MACE-MPA-0 (machine-learned potential) run on Hf6CSb (R-3, no. 148) finished: lowest zone-centre optic mode frequency (negative when imaginary) = 49.89 cm^-1